| compound | symmetry | method | net moment [μB/atom] |
|---|---|---|---|
| platinum(II) iodide | No. 64 | HSEsol | 0.00 |